First-principles data

Calculations on the ligand transfer F* + Al(CH3)3 → CH3* + AlF(CH3)2, which hands CH3 to a top Ca atom (originally bonded to 7 F) on CaF2(111) (simulation cell with a 1.52 nm² cross-section parallel to the surface) with ωB97M-V//r2SCAN+rVV10 (remark: not checked against measurements) yield an adsorption energy before reaction (negative if bound) of -1.50 eV.
With PBEsol ΔSCF on r2SCAN+rVV10 geometries, we obtain for a surface F atom (bonded to 2 Al; 1.5 Å below the adsorbate-free surface's top heavy atom) beside reacted NF3 (split into NO (with O from the slab, with no bond to the surface) and 3 × F (on Al)) on F-terminated amorphous Al2O3 (7.2 F nm⁻²) (coverage 0.90 × 10¹⁴ cm⁻²) (remark: its lab check passed, but had no case like this; one small patch, and a learned potential made the glass; the surface is metastable, as it has a lower form; other products may be lower) a F 1s BE (vs. E_vac of the adsorbate-free surface, one-point calibration to experiment) of 692.13 eV.
Calculations on a pair of neutral Mn and Se atoms in vacuum (lowest-lying state found, central collision (b = 0), energy in the centre-of-mass frame) with scalar-relativistic r2SCAN (remark: not checked against measurements) yield a closest-approach distance at 1000 eV of 0.552 Å and a closest-approach distance at 3000 eV of 0.3869 Å.
With r2SCAN ΔSCF on r2SCAN+rVV10 geometries, we obtain for an O atom (in C4H12HfO4; bonded to C and Hf; O-C 1.40 Å, O-Hf 1.92 Å; one of 2 alike) of reacted Hf(OMe)4 (inserted into a surface Ge-Si bond) on Si0.5Ge0.5(100)-(2×1) with the dangling bond of every dimer atom saturated by one H (coverage 0.82 × 10¹⁴ cm⁻²) (remark: its lab check passed, but had no case like this; one random arrangement of the alloy; other products may be lower) an O 1s BE (vs. E_vac of the adsorbate-free surface, one-point calibration to experiment) of 536.48 eV.
With r2SCAN+rVV10, we obtain for a free-standing (111) film of 2 cation layers cut from polar orthorhombic (Pca21) ZrO2 (polar axis c, in-plane lattice relaxed, with areas as cut, bare, faces named by its polarization as cut) (remark: not checked against measurements; the film left that phase as it relaxed, and what it became depends on the search) a mean metal–ligand bond distance ⟨d⟩ in metal layer 1 numbered from the positive polar face of 2.153 Å and a mean metal–ligand bond distance ⟨d⟩ in metal layer 2 numbered from the positive polar face of 2.140 Å.
With GGA-PBEsol, we obtain for monoclinic (P21/c) Hf0.5Zr0.5O2 with Al on 12.5% of the cation sites and Nb on 12.5% of the cation sites (stress-free, one quasi-random Hf12Zr12Al4Nb4O64 cell) (remark: not checked against measurements) an E − E_Pca2_1 of -60.3 meV per formula unit.
With scalar-relativistic Hartree-Fock, we obtain for a pair of neutral H and W atoms in vacuum (energy: CM frame, scattering: classical, potential: repulsive part, state: lowest found) (remark: not checked against measurements) a transport cross-section σtr at E = 100 eV of 1.21 Å², a transport cross-section σtr at E = 300 eV of 0.584 Å², a transport cross-section σtr at E = 1000 eV of 0.225 Å² and a transport cross-section σtr at E = 3000 eV of 0.0833 Å².
With HSE, we obtain for the complex formed by the hydrogen interstitial and zirconium incorporated on the aluminum sublattice (H_i–Zr_Al) in wurtzite aluminium nitride (P63mc) (ground-state configuration in each charge state) (remark: not checked against measurements) a P_min (q = -1, EF at VBM), lowest principal value of the elastic dipole tensor Pij (P > 0 for expansion) of 7.4 eV, an intermediate principal value of the elastic dipole tensor (positive = expansive) for charge state -1, Fermi level at the VBM of 22.3 eV and an elastic dipole tensor, max. principal value (q = -1, EF at VBM, > 0 for expansion) of 24.4 eV.